formula & system & theory & result \\
\hline
the gas-phase ligand exchange WBr5 + SiH2I2 → WBr4I + SiH2BrI & - & ωB97X-D3(BJ) & W-Br distance (reacting bond in the first reactant) 2.39 Å; W-Br Mayer bond order (reacting bond in the first reactant) 1.20; Hirshfeld charge on the W in the first reactant 0.39 e; Si-I distance (reacting bond in the second reactant) 2.41 Å; Si-I Mayer bond order (reacting bond in the second reactant) 1.18; Hirshfeld charge on the Si in the second reactant 0.24 e \\
ligand-exchange intermediate for WBr5(g) + AlI3(g) → WBr4I(g) + AlBrI2(g) & doublet, old and new bonds simultaneously present & ωB97X-D3(BJ) & W-Br distance (bond that the reaction breaks) 2.67 Å; W-Br Mayer bond order (bond that the reaction breaks) 0.56; Al-I distance (bond that the reaction breaks) 2.58 Å; Al-I Mayer bond order (bond that the reaction breaks) 0.73; W-I distance (bond that the reaction forms) 2.82 Å; W-I Mayer bond order (bond that the reaction forms) 0.69 \\